C at a subsurface interstitial site of Al-terminated Al₃Ta(110), C: 1.4 at./nm², strongest-binding site 2.15–5 Å deep / rev-vdW-DF2 / height h of C above the top atoms of the bare surface: -5.28 Å / distance between C and the closest Al atom: 2.00 Å / distance between C and the closest Ta atom: 2.05 Å / Bader charge of the carbon atom: -2.76 e